Simulation summary

STeW (R3m), (0001)-plane biaxial strain: -0.5% | PBE+D3(BJ) | wavenumber of the lowest-lying optical phonon at the Brillouin zone centre (negative if imaginary): 152.7 cm^-1 | relative permittivity ε_r (electronic contribution, averaged over directions): 14.96 | directionally averaged long-wavelength refractive index: 3.868
ClSZn (P2_1/m) | PET-OMat-S (machine-learned potential) (remark: doubtful: it includes the strain energy of another functional's geometry) | heat of formation: -0.71 eV/atom
In2GaAlN4 (P1), P1 order with 67% unlike pairs | PBEsol+D3(BJ) | computed band gap E_g: 0.66 eV
CoIrNi2Si4 (Pm) | TPSS | DOS within ~0.2 eV of E_F: 0.359 states/eV per atom
Ga4B3P7 (Cm), +3% uniaxial strain along [001] | GGA-PBE | m_h* (harmonic average over directions): 0.276 mₑ | strain energy E_s: 9.720 meV/atom | σ (uniaxial, tension positive): 6.262 GPa
Sr2ScReO6 (Fm-3m) | GGA-PBEsol (remark: doubtful) | magnetic moment per atom: 0.06 μB/atom
Cu3Ni3Sn2 (R-3m) | GGA-PBE | a: 4.248 Å | c-axis lattice parameter: 21.08 Å | ρ: 9.133 g/cm^3 | mean distance to the closest neighbouring atom: 2.588 Å
Li4CaHgSn2 (R-3m) | MACE-MPA-0 (machine-learned potential) | bulk elastic modulus: 28 GPa